First-principles data

crystal	space group	functional	calculated band gap [eV]
Sr<sub>2</sub>(CN<sub>2</sub>)Cl<sub>2</sub>	C2/m, monoclinic	HSE06	5.5
CuSn<sub>4</sub>	P4/mmm, tetragonal	r²SCAN	0.0
ε-Zn(OH)<sub>2</sub>	-	HSE06	5.0
Mn<sub>2</sub>SiB<sub>2</sub>	Cmmm, orthorhombic	r²SCAN	0.0
KAuS<sub>5</sub>	Ibam, orthorhombic	HSE06	2.6
LiBiI<sub>4</sub>	P2/m, monoclinic	HSE06	2.4
C<sub>11</sub>H<sub>15</sub>NO<sub>2</sub>	P2<sub>1</sub>, monoclinic	r²SCAN+rVV10	4.3
C<sub>5</sub>H<sub>5</sub>CuN<sub>3</sub>O<sub>6</sub>	C2/c, monoclinic	HSE06	3.7
CeYPdSe<sub>3</sub>	Cmcm, orthorhombic	HSE06	1.1
C<sub>14</sub>H<sub>14</sub>CuN<sub>4</sub>O<sub>8</sub>	P-1, triclinic	HSE06	4.1
C<sub>6</sub>H<sub>12</sub>CaO<sub>12</sub>S<sub>2</sub>	P-1, triclinic	HSE06	5.1
Ru<sub>6</sub>ZnSi<sub>5</sub>	Immm, orthorhombic	HSE06	0.0